First-principles data

Compound  Space group  System  Theory  Remark  Result
amorphous In-Zn oxide (In:Zn = 1:2)  -  H atom (neighbours Zn at 1.72 Å (which has 3 O), Zn at 1.98 Å (4 O), In at 2.06 Å (4 O); nearest O at 2.67 and 2.74 Å) at an O vacancy holding one H (charge -1; as H on metal; the missing O was bonded to 1 In and 2 Zn; nearest metals Zn at 1.8 Å, Zn at 2.0 Å, In at 2.2 Å, In at 3.2 Å and Zn at 3.3 Å)  LAK on r2SCAN geometries  such values missed their lab check, which had only other elements; a learned potential made the glass; it may ionize in a larger cell; metals trap two of the electrons, and in HSE06 such forms are almost never as stable as charge +1; the sign means little, as η is near 1  ²H quadrupole coupling constant C_Q -0.038 MHz; EFG asymmetry parameter η 1
alpha-quartz silicon(IV) oxide  -  Sn-vacancy pair (Sn_Si–V_O), net spin 1 μB at charge +1 and 0 μB at charge 0  DD-r2SCAN  one charge is never the lowest (negative U); one vibration describes it poorly; such barriers missed their lab check, and real ones can be far lower  classical barrier for hole capture at charge state 0 (configuration-coordinate diagram) 0.46 eV; Marcus activation energy for hole capture by the defect in charge state 0 0.10 eV
clean Si(111)-2×2 with adatoms  -  band of the antisymmetric Si-H stretch of SiH3 bonded to Si (2 modes per cell) at the reacting site after the step SiH4(g) → SiH3* + H* (at an adatom and the nearest rest atom (bare Si and bare Si)), 1.5 nm² cell  r2SCAN+rVV10  the product may have lower forms  avg. bond length (stretching bonds) 1.487 Å; bond-parallel Cartesian force constant k_∥ between the two bonded atoms 16.5 eV/Å²
gas-phase reaction e + Ir(O)H → IrH + O⁺ + 2e  -  -  CCSD(T)//ωB97X-D3(BJ)  not checked against measurements; some of this molecule's thresholds have a large triples correction  reaction threshold energy from thermochemistry at 0 K 18.21 eV
low-density a-InGaZnO₄ (ρ = 4.75 g/cm³)  -  O atom (bonded to 3 In; 3.60 Å from the defect) at interstitial H (charge -1; as a hydroxyl; nearest metals Zn at 2.4 Å, In at 2.5 Å, Zn at 2.5 Å, Zn at 2.9 Å and Ga at 3.1 Å)  HSE06 on r2SCAN geometries  such values missed their lab check; a learned potential made the glass; metals trap two of the electrons, and in HSE06 such forms are almost never as stable as charge +1  ¹⁷O C_Q 6.23 MHz
*SiH₃Br → *SiH₂Br + *H on t-WSi₂(112) (tetragonal phase, Si-terminated)  -  -  rev-vdW-DF2  not checked against measurements  ΔE of reaction with adsorbates at infinite separation -1.18 eV
amorphous Al2O3 on amorphous InGaZnO4  -  O atom (bonded to 3 Al at 1.79 to 1.81 Å; 2.8 Å from the defect's centre; 1.5 Å into the amorphous Al2O3 from the interface) at an O vacancy with added N (charge -1; 0.1 Å into the amorphous InGaZnO4 from the interface) in a stack  HSE06 ΔSCF  atoms' shifts narrowly missed their lab check; one small model of the interface; includes a wider rearrangement of the stack  O 1s BE shift vs. the same atom without the defect -0.47 eV
P42/nmc tetragonal Hf₀.₅Zr₀.₅O₂, Dy on 6.25% of cation sites, compensating O vacancies on 1.56% of O sites  -  stress-free, one quasi-random Hf15Zr15Dy2O63 cell  DFT (PBEsol)  not checked against measurements  minimum pseudocubic lattice parameter 5.074 Å; median of the three pseudocubic lattice parameters 5.084 Å; length of the longest pseudocubic cell edge 5.153 Å
gas-phase reaction Rh(hfac)(CO)2 + H2 → RhH(CO)2 + Hhfac  -  hfac: hexafluoroacetylacetonato  transition-state theory on PBE0-D3(BJ)  not checked against measurements; the saddle lies below the separated products; oxidative addition wasn't searched  log10(k′/s⁻¹), with k′ the pseudo-first-order rate constant at 100 Pa co-reactant and 200 °C -5.6; log10(k′/s⁻¹), with k′ the pseudo-first-order rate constant at 100 Pa co-reactant and 300 °C -3.8; log10(k′/s⁻¹), with k′ the pseudo-first-order rate constant at 100 Pa co-reactant and 400 °C -2.6
zinc-blende carborundum  -  Hf-on-C substitution  r2SCAN with HSE06 band edges  spin-orbit coupling matters here, and is left out; less sure for a partly filled d or f shell; a charge may not be stable; an unsure finite-size correction  trap level E_t − E_v (4+/3+) 0.06 eV; trap depth E_c − E_t (4+/3+) 2.17 eV
reaction Al(CH3)(Cp)* → Al(CH3)* + (Cp)* on Al/Rh-terminated RhAl(110)  -  -  RPBE//rev-vdW-DF2  -  forward barrier E_a,fwd, referenced to the adsorbed reactant 0.18 eV
Σ5 (210)[001] symmetric tilt coincidence-site-lattice boundary in CsCl-type NiAl with Zr occupying the Ni site  -  one solute atom per 0.73 nm²  DFT (PBEsol)  not checked against measurements; a lower, rearranged form isn't counted  energy of the solute at its most stable segregation site minus that on a substitutional site in bulk NiAl -1.49 eV
polar Pca2₁ phase of ZrO₂ with 3.12 cat.% Ca and compensating vacancies on 1.56% of O sites  -  (111) film at +2% biaxial strain, one quasi-random Zr31CaO63 cell, lowest unconstrained path found for polarization reversal in 32 formula units  r2SCAN+rVV10  not checked against measurements  ferroelectric switching energy barrier 13.1 meV per formula unit
hexagonal lanthanum(III) oxide  P-3m1  Er-on-La substitution, with chemical potentials relative to the elements of 0 eV for Er and 0 eV for La  r2SCAN with HSE06 band edges  the defect may not keep this charge in a larger cell; the guest's 4f shell is frozen; not checked against measurements  defect formation energy of the -2 charge state for E_F at the valence band edge 10.59 eV
gas-phase reaction e + SiF₂I₂ → SiF₂I + I⁺ + 2e  -  -  B2GP-PLYP-D3(BJ)//ωB97X-D3(BJ)  not checked against measurements  reaction threshold energy from thermochemistry at 0 K 13.42 eV
hydroxylated m-ZrO₂(-111) slab carrying 4.5 bridging OH per nm²  -  H2O adsorbed on a full inhibitor layer of butylphosphonic acid (bound by BuPO3H2 + OH* → PC4H10O3* + H2O; 4.5 per nm²), 1.33 nm² cell, gas at 10 Pa  transition-state theory on r2SCAN+rVV10  this method missed its lab check on layers' densities and losses; the reference surface relaxed to a lower form  log₁₀ of the equilibrium fractional surface coverage of the undissociated molecule at 250 °C, reactions excluded -7.1
MoS₂/WS₂/WS₂ trilayer with AbA CaC AbA stacking (bottom to top)  -  sites lettered from the bottom, anions in capitals, strained to a common lattice  optB86b-vdW  not checked against measurements  calculated VBM–CBM gap 1.11 eV
*AlH(CH₃)₂F → *AlH(CH₃)₂ + *F on Al₃Ti(110) (Al-terminated)  -  -  harmonic transition-state theory on rev-vdW-DF2  this method missed its lab check on barriers  log10(k_f/s⁻¹) at 200 °C 8.4; log10(k_f/s⁻¹) at 300 °C 9.0; log10(k_f/s⁻¹) at 400 °C 9.5; log10 of the backward rate constant in site⁻¹ s⁻¹ at 300 °C and unit coverages 12.6
clean W(110)  -  (cyclopentadienyl)tris(dimethylamido)hafnium adsorbed on a full inhibitor layer of (dimethylamino)trimethylsilane (bound by SiMe3(NMe2) → SiC5H14N* + ½ H2; 2.0 per nm²), less one molecule per cell,, 1.48 nm² cell  optB88-vdW//r2SCAN+rVV10  not checked against measurements  E_ads of the molecule (negative = bound) -1.89 eV
C on O's site with added H near the interface of amorphous SiO₂ on amorphous InGaZnO₄ (model 2)  -  1.7 Å into the amorphous SiO2 from interface 1  HISS  one site in one model; shallow levels aren't counted; the passivant doesn't stay bonded at the defect; includes a wider rearrangement of the stack  stable charge state at the a-InGaZnO₄ VBM 4 e; stable charge state with the Fermi level at the conduction band minimum of a-InGaZnO₄ 0.00 e
reaction Rh(EtCp)(CO)2* → Rh(EtCp)(CO)* + CO* on Rh(111)  -  -  harmonic transition-state theory on rev-vdW-DF2  this method missed its lab check on barriers; it probably has a faster way to split  log10(k_f/s⁻¹) at 200 °C 12.6; log10(k_f/s⁻¹) at 300 °C 12.6; log10(k_f/s⁻¹) at 400 °C 12.7; log10 of the backward rate constant in site⁻¹ s⁻¹ at 300 °C and unit coverages 7.4; reactive sticking coefficient at 300 °C (log10) 0.0
amorphous 4:1:1 indium-gallium-zinc oxide  -  Ga atom (with a share of the trapped electrons; neighbours O at 1.83, 1.87 and 1.93 Å; nearest metal Zn at 2.74 Å; 1.57 Å from the defect) at an O vacancy (charge 0; the missing O was bonded to 1 In, 1 Ga and 2 Zn; nearest metals Ga at 1.6 Å, In at 1.7 Å, Zn at 2.4 Å, Zn at 2.5 Å and Zn at 3.5 Å)  HSE06 on r2SCAN geometries  such values missed their lab check; a learned potential made the glass; the sign means little, as η is near 1  ⁷¹Ga quadrupolar coupling constant C_Q 16.4 MHz; EFG asymmetry parameter η 0.96
polar orthorhombic hafnium dioxide  Pca2₁  vacancy-vacancy pair (V_O–V_O), charge -1, spin 1/2, on the O site with 4 Hf at a mean 2.18 Å and the O site with 4 Hf at a mean 2.18 Å, about C1 symmetry, nucleus: Hf with 6 O at 2.09 to 2.33 Å, 3.39 Å from the atom with the most spin  hybrid DFT (HSE06)  hardly checked against measurements for such a metal; this charge is never the stable one; the electron may be partly the host's own; the orbital term is left out, and may be large; the isotropic part lacks core polarization  ¹⁷⁷Hf Fermi contact hyperfine interaction -16.9 MHz; ¹⁷⁷Hf anisotropic hyperfine parameter b (A∥ = a + 2b) -1.65 MHz
S–Kr pair (neutral atoms, isolated)  -  lowest electronic state found  scalar-relativistic r2SCAN  -  E(HOMO) at a distance of 1.8 Å -5.40 eV; E(HOMO) at a distance of 2 Å -5.58 eV; E(HOMO) at a distance of 2.2 Å -5.73 eV; E(HOMO) at a distance of 2.4 Å -5.85 eV; E(HOMO) at a distance of 2.6 Å -5.98 eV; E(HOMO) at a distance of 2.8 Å -6.10 eV